Formula	Symmetry	Case	Theory	Remark	Result
TiSi<sub>2</sub>	Cmcm	Va<sub>Ti</sub>	RPBE + dilute-defect thermodynamics	not checked against measurements	effective formation energy at low temperature (stoichiometric crystal) 0.79 eV
a-Si<sub>3</sub>N<sub>4</sub> surface bearing 4.3 NH<sub>2</sub> groups and 4.3 NH groups per nm²	-	reaction BuNH2 → C4H10N* + H* (by N-H scission, opening one of the surface's Si-N bonds; BuNH2 = butylamine), A = 1.16 nm² per cell	HSE06-D3(BJ)//r²SCAN+rVV10	not checked against measurements; its edge-sharing tetrahedra may be unusually reactive; one patch of a glass that a learned potential made; the slab has a lower form	reaction energy (from the separated reactants to the adsorbed products) -0.65 eV